DFT results

S-covered Nb(110) at a coverage of 13.0 S atoms/nm², starting from the clean surface (0.92 nm² slab cell) was studied in r²SCAN+rVV10 (remark: a rebuilt layer, which a real surface needn't reach; from a provisional projection), where its initial-state average ICOHP of the back bonds to Nb left unbroken, for surface Nb that gains 1 added S neighbors equals -1.90 eV and its average back-bond ICOHP to Nb after surface modification (unbroken bonds, surface Nb with 1 added S) equals -1.72 eV.